Calculated properties

CsAlO2 (space group Fd-3m) / DFT (r2SCAN) / bulk elastic modulus 102 GPa
V$_2$Mn$_3$Ga (space group P-3m1) / DFT (r2SCAN) / bulk elastic modulus 90 GPa
BiInSeS2 (space group P21/m) / DFT (r2SCAN) / bulk elastic modulus 30 GPa
CaIn (space group I4/mmm) / r²SCAN+rVV10 / bulk elastic modulus 40 GPa
Ba$_2$Ti$_6$O$_{13}$ (space group C2/m) / DFT (r2SCAN) / bulk elastic modulus 142 GPa
Rh$_2$FeGe (space group I4/mmm) / DFT (r2SCAN) / bulk elastic modulus 222 GPa
CuNi$_3$O$_6$ (space group P-1) / DFT (r2SCAN) / bulk elastic modulus 110 GPa
Li$_2$SrBr$_4$ (space group C2/m) / r²SCAN+rVV10 / bulk elastic modulus 14 GPa